crystal, symmetry, system, method, remark, result
HfNiAl, P-62m, "neutral Hf vacancy, 27-atom cell", r2SCAN meta-GGA, -, average outward breathing displacement of the defect's nearest neighbours -0.062 Å; largest host-atom relaxation distance 0.461 Å
HgNa2Br4, "Cmmm, No. 65", "neutral vacant Br site (4-fold site), 28-atom supercell", r2SCAN meta-GGA, -, average outward breathing displacement of the defect's nearest neighbours 0.209 Å; largest host-atom relaxation distance 0.324 Å
HfTaNbC3, P4mm, "neutral C vacancy (next to 1 Hf, 4 Nb and 1 Ta), 48-atom cell", r2SCAN meta-GGA, -, average outward breathing displacement of the defect's nearest neighbours 0.094 Å; largest host-atom relaxation distance 0.104 Å
TiRuCoGe, F-43m, "neutral Co vacancy, 32-atom cell", r2SCAN meta-GGA, doubtful, average outward breathing displacement of the defect's nearest neighbours -0.069 Å; largest host-atom relaxation distance 0.091 Å
SnIn2MnO6, "R-3, No. 148", "neutral vacant In site, 30-atom supercell", r2SCAN meta-GGA, not the ground state, average outward breathing displacement of the defect's nearest neighbours 0.184 Å; largest host-atom relaxation distance 0.382 Å
Ti5Nb5Si6, Cm, "neutral Si vacancy (site 2 of 4), 48-atom cell", r2SCAN meta-GGA, -, average outward breathing displacement of the defect's nearest neighbours 0.000 Å; largest host-atom relaxation distance 0.204 Å
ScIn6GaN8, C2/m, "neutral Ga-on-In antisite (site 2 of 3), 32-atom cell", r2SCAN meta-GGA, -, average outward breathing displacement of the defect's nearest neighbours -0.068 Å
Ir4MgSr2Ge3, "P-4m2, No. 115", "neutral vacant Ir site (site 1 of 3), 30-atom supercell", r2SCAN meta-GGA, -, average outward breathing displacement of the defect's nearest neighbours -0.068 Å; largest host-atom relaxation distance 0.089 Å
Al3In4P3As4, "P1, No. 1", "neutral vacant P site (site 3 of 3), 42-atom supercell", r2SCAN meta-GGA, -, average outward breathing displacement of the defect's nearest neighbours -0.278 Å; largest host-atom relaxation distance 0.412 Å
Fe4Co2PtNi, P4/mmm, "neutral Fe-on-Co antisite, 32-atom cell", GGA-PBEsol, -, average outward breathing displacement of the defect's nearest neighbours 0.025 Å; largest host-atom relaxation distance 0.062 Å
ordered In0.125Ga0.875Sb, "Pmm2, No. 25", "neutral vacant Sb site (site 4 of 6), 32-atom supercell", GGA-PBEsol, -, average outward breathing displacement of the defect's nearest neighbours -0.563 Å; largest host-atom relaxation distance 0.614 Å
In2Ni9Sb, "P4/mmm, No. 123", "neutral vacant In site, 48-atom supercell", r2SCAN meta-GGA, -, average outward breathing displacement of the defect's nearest neighbours -0.118 Å; largest host-atom relaxation distance 0.132 Å
MgZnSiO4, C2/m, "neutral Si vacancy, 28-atom cell", r2SCAN meta-GGA, -, average outward breathing displacement of the defect's nearest neighbours 0.294 Å; largest host-atom relaxation distance 0.397 Å
AlZn4Au3Sr2, "P-4m2, No. 115", "neutral vacant Sr site, 30-atom supercell", r2SCAN meta-GGA, -, average outward breathing displacement of the defect's nearest neighbours -0.063 Å; largest host-atom relaxation distance 0.504 Å
PbCaSr2Se4, "P2/m, No. 10", "neutral vacant Sr site (site 2 of 2), 32-atom supercell", r2SCAN meta-GGA, -, average outward breathing displacement of the defect's nearest neighbours 0.114 Å; largest host-atom relaxation distance 0.126 Å
Ta3W2N5, P-6m2, "neutral Ta-on-W antisite, 40-atom cell", r2SCAN meta-GGA, -, average outward breathing displacement of the defect's nearest neighbours 0.001 Å; largest host-atom relaxation distance 0.017 Å
HfTi3Si4, Pmc21, "neutral Si vacancy (next to 2 Hf, 2 Si and 5 Ti), 32-atom cell", r2SCAN meta-GGA, -, average outward breathing displacement of the defect's nearest neighbours -0.019 Å; largest host-atom relaxation distance 0.162 Å
SnSiGe2, P1, "neutral Si-on-Ge antisite (site 6 of 8), 32-atom cell", r2SCAN meta-GGA, -, average outward breathing displacement of the defect's nearest neighbours -0.030 Å; largest host-atom relaxation distance 0.036 Å
Sn4As3S, "Cmmm, No. 65", "neutral vacant As site (site 2 of 2), 32-atom supercell", r2SCAN meta-GGA, -, average outward breathing displacement of the defect's nearest neighbours -0.007 Å; largest host-atom relaxation distance 0.200 Å
Ga7Zn5La, "C2, No. 5", "neutral vacant Ga site (next to 5 Ga, 2 La and 5 Zn), 26-atom supercell", r2SCAN meta-GGA, -, average outward breathing displacement of the defect's nearest neighbours -0.103 Å; largest host-atom relaxation distance 0.261 Å
SrMg2Y, P4/mmm, "neutral Y-on-Sr antisite, 32-atom cell", r2SCAN meta-GGA, -, average outward breathing displacement of the defect's nearest neighbours -0.072 Å; largest host-atom relaxation distance 0.100 Å
MgRbBO3, "P2_13, No. 198", "neutral vacant Mg site, 24-atom supercell", r2SCAN meta-GGA, -, average outward breathing displacement of the defect's nearest neighbours 0.133 Å; largest host-atom relaxation distance 0.249 Å
In2STe2, "Cm, No. 8", "neutral S antisite on the Te site, 35-atom supercell", HSE06 hybrid DFT, -, average outward breathing displacement of the defect's nearest neighbours -0.139 Å; largest host-atom relaxation distance 0.189 Å
Ti3ZrSb2P2, "P3m1, No. 156", "neutral vacant Ti site (site 2 of 3), 32-atom supercell", r2SCAN meta-GGA, -, average outward breathing displacement of the defect's nearest neighbours -0.023 Å; largest host-atom relaxation distance 0.051 Å